Calculated properties

With DFT-PBEsol, we obtain for Sr5In [R32] (remark: doubtful: the cell is unstable against strain in DFT) an elastic stiffness c11 of -4.23 GPa, an elastic stiffness c12 of 39.86 GPa, an elastic stiffness c13 of 5.69 GPa, an elastic stiffness c33 of 31.65 GPa and an elastic stiffness c44 of -15.96 GPa.
With DFT-PBEsol, we obtain for Ag3NbS4 [I-43m] (remark: doubtful: the cell is unstable against strain in DFT) an elastic stiffness c11 of 54.28 GPa, an elastic stiffness c12 of 68.15 GPa, an elastic stiffness c44 of 10.21 GPa, an arithmetic mean of the Voigt and Reuss shear moduli of 7.08 GPa, a Hill-averaged Young's modulus of 20.54 GPa and a Hill-averaged Poisson ratio of 0.451.
With PET-OMat-S (machine-learned potential), we obtain for TiW2Ga [P4/mmm] (remark: doubtful: the cell is unstable against strain in DFT) an elastic stiffness c11 of 237.5 GPa, an elastic stiffness c12 of 278.8 GPa, an elastic stiffness c13 of 131.9 GPa, an elastic stiffness c33 of 305.4 GPa and an elastic stiffness c44 of 89.65 GPa.
With DFT-PBEsol, we obtain for NaAlSe2 [I-42d] an elastic stiffness c11 of 66.60 GPa, an elastic stiffness c12 of 24.78 GPa, an elastic stiffness c13 of 26.42 GPa, an elastic stiffness c33 of 24.11 GPa, an elastic stiffness c44 of 17.03 GPa and an orientationally averaged effective hole mass (harmonic average) of 0.547 m₀.
Calculations on Ni2Cu2Al [I4/mmm] with EAM (force field) yield an elastic stiffness c11 of 98.90 GPa, an elastic stiffness c12 of 109.7 GPa, an elastic stiffness c13 of 95.81 GPa, an elastic stiffness c33 of 109.8 GPa and an elastic stiffness c44 of 71.27 GPa.
With PET-OMAD-S (machine-learned potential), we obtain for Pb4S3Se [R3m] an elastic stiffness c11 of 55.25 GPa, an elastic stiffness c12 of 47.35 GPa, an elastic stiffness c13 of 4.91 GPa, an elastic stiffness c33 of 19.48 GPa and an elastic stiffness c44 of 13.98 GPa.
Calculations on Pb2In2O5 [P4/mmm] with DFT-PBEsol yield an elastic stiffness c11 of 121.1 GPa, an elastic stiffness c12 of 220.9 GPa, an elastic stiffness c13 of 71.16 GPa, an elastic stiffness c33 of 132.9 GPa and an elastic stiffness c44 of 23.26 GPa.
Calculations on ScNbO4 [I41/a] with DFT-PBEsol (remark: doubtful: the cell is unstable against strain in DFT) yield an elastic stiffness c11 of 337.8 GPa, an elastic stiffness c12 of 138.0 GPa, an elastic stiffness c13 of 70.55 GPa, an elastic stiffness c33 of 249.6 GPa and an elastic stiffness c44 of 18.11 GPa.
With DFT-PBEsol, we obtain for lanthanum copper oxytelluride (LaCuOTe) [P4/nmm] (remark: doubtful: the cell is unstable against strain in DFT) an elastic stiffness c11 of 157.7 GPa, an elastic stiffness c12 of 47.74 GPa, an elastic stiffness c13 of 54.87 GPa, an elastic stiffness c33 of 83.52 GPa and an elastic stiffness c44 of -71.76 GPa.
Calculations on CsGeSbCl6 [P312] with DFT (LDA) yield an elastic stiffness c11 of 25.28 GPa, an elastic stiffness c12 of 22.24 GPa, an elastic stiffness c13 of 14.20 GPa, an elastic stiffness c33 of 13.84 GPa and an elastic stiffness c44 of 8.29 GPa.
Calculations on Ni2SnSb [R-3m] with MACE-MPA-0 (machine-learned potential) yield an elastic stiffness c11 of 127.9 GPa, an elastic stiffness c12 of 81.44 GPa, an elastic stiffness c13 of 85.71 GPa, an elastic stiffness c33 of 77.82 GPa and an elastic stiffness c44 of 20.01 GPa.
Calculations on SrTiIrIn [F-43m] with DFT-PBEsol (remark: doubtful: the cell is unstable against strain in DFT) yield an elastic stiffness c11 of 146.2 GPa, an elastic stiffness c12 of 90.73 GPa and an elastic stiffness c44 of -10.60 GPa.
Calculations on ScCu2Sn3 [P6/mmm] with PET-OMat-S (machine-learned potential) yield an elastic stiffness c11 of 66.72 GPa, an elastic stiffness c12 of 67.44 GPa, an elastic stiffness c13 of 38.12 GPa, an elastic stiffness c33 of 140.9 GPa and an elastic stiffness c44 of -3.35 GPa.
Calculations on Pt2GeSi [Fm-3m] with MACE-MPA-0 (machine-learned potential) yield an elastic stiffness c11 of 146.0 GPa, an elastic stiffness c12 of 167.0 GPa and an elastic stiffness c44 of -46.06 GPa.
With DFT-PBEsol, we obtain for B7P2N3Sb2 [R3m] (remark: doubtful: the cell is unstable against strain in DFT) an elastic stiffness c11 of 34.66 GPa, an elastic stiffness c12 of 244.2 GPa, an elastic stiffness c13 of 137.3 GPa, an elastic stiffness c33 of 379.4 GPa and an elastic stiffness c44 of 16.59 GPa.
With DFT-PBEsol, we obtain for ZrZn2Ga [Fm-3m] (remark: doubtful: the cell is unstable against strain in DFT) an elastic stiffness c11 of 69.14 GPa, an elastic stiffness c12 of 113.5 GPa and an elastic stiffness c44 of 8.30 GPa.
With PBEsol+SOC, we obtain for lead polonide (PbPo) [F-43m] (remark: doubtful: the cell is unstable against strain in DFT) an elastic stiffness c11 of 23.47 GPa, an elastic stiffness c12 of 23.19 GPa and an elastic stiffness c44 of -6.21 GPa.
With PET-MAD-S 1.6 (machine-learned potential), we obtain for BaSiN2 [I-42d] an elastic stiffness c11 of 272.2 GPa, an elastic stiffness c12 of 70.30 GPa, an elastic stiffness c13 of 121.5 GPa, an elastic stiffness c33 of 153.2 GPa and an elastic stiffness c44 of -1170 GPa.
With MACE-MPA-0+D3(BJ) (machine-learned potential), we obtain for KTlO [R-3m] an elastic stiffness c11 of 33.25 GPa, an elastic stiffness c12 of 36.41 GPa, an elastic stiffness c13 of 20.61 GPa, an elastic stiffness c33 of 33.23 GPa and an elastic stiffness c44 of 10.82 GPa.
With EAM (force field), we obtain for Ta2AuAl [I4/mmm] (remark: doubtful: it relaxed to a cell whose proportions differ from the given one's by over 8%) an elastic stiffness c11 of 150.8 GPa, an elastic stiffness c12 of 218.9 GPa, an elastic stiffness c13 of 100.3 GPa, an elastic stiffness c33 of 179.5 GPa and an elastic stiffness c44 of 30.25 GPa.
With SevenNet-0 (machine-learned potential), we obtain for BaCaTiSe4 [P4/nbm] (remark: doubtful: the cell is unstable against strain in DFT) an elastic stiffness c11 of 28.59 GPa, an elastic stiffness c12 of 8.14 GPa, an elastic stiffness c13 of 10.03 GPa, an elastic stiffness c33 of 47.44 GPa and an elastic stiffness c44 of -132.8 GPa.
Calculations on CrTaF6 [Fm-3m] with PET-OMat-S (machine-learned potential) (remark: doubtful: the cell is unstable against strain in DFT) yield an elastic stiffness c11 of -1102 GPa, an elastic stiffness c12 of 652.0 GPa and an elastic stiffness c44 of 6.07 GPa.
With DFT-PBEsol, we obtain for SrMgO2 [P4/nmm] (remark: doubtful: the cell is unstable against strain in DFT) an elastic stiffness c11 of -1224 GPa, an elastic stiffness c12 of 1507 GPa, an elastic stiffness c13 of 38.02 GPa, an elastic stiffness c33 of 197.3 GPa and an elastic stiffness c44 of 46.45 GPa.
Calculations on YNbSn [P4/nmm] with DFT-PBEsol (remark: doubtful: the cell is unstable against strain in DFT) yield an elastic stiffness c11 of 89.75 GPa, an elastic stiffness c12 of 132.1 GPa, an elastic stiffness c13 of 68.68 GPa, an elastic stiffness c33 of 174.9 GPa and an elastic stiffness c44 of 50.38 GPa.